At the r²SCAN level, the (010) surface of RhCu5 (space group C2/m) (3.6 Å film) shows a nearest-neighbor distance averaged over all atoms of 2.468 Å, a slab thickness between the outermost nuclei of 1.772 Å and a minimum interatomic distance of 2.461 Å. At the r²SCAN level, a (100)-oriented SrPtZn surface (space group #129) (film 10.8 angstroms in thickness) shows a nearest-neighbor distance averaged over all atoms of 2.752 Å, a slab thickness between the outermost nuclei of 8.707 Å and a minimum interatomic distance of 2.518 Å. At the r²SCAN level, a (11-20)-oriented surface of AISe (AgInSe2) (space group #160) (film 4.3 angstroms in thickness) shows a nearest-neighbor distance averaged over all atoms of 2.538 Å, a slab thickness between the outermost nuclei of 3.138 Å and a minimum interatomic distance of 2.528 Å. At the r²SCAN level, a (010)-oriented Ti2HfMoC4 surface (space group #12) (film 6.2 angstroms in thickness) shows a nearest-neighbor distance averaged over all atoms of 2.054 Å, a slab thickness between the outermost nuclei of 4.759 Å and a minimum interatomic distance of 2.000 Å.